ωB97M-V without VV10//ωB97X-D3(BJ) gives gaseous IrMeCl2 (name: dichloro(methyl)iridium) (remark: not checked against measurements) a rotationally averaged electronic polarisability in the static limit of 12.4 Å3. r²SCAN+rVV10//rev-vdW-DF2 predicts that CH3CH2CH3 adsorbed on Rh(211) (remark: the same calculation in rev-vdW-DF2 missed its lab check; the slab's lower magnetic state isn't used) has an adsorption energy ΔE_ads (exothermic negative) of -0.76 eV and a formation energy ΔE_f with respect to gaseous CH4 and H2 of 0.75 eV.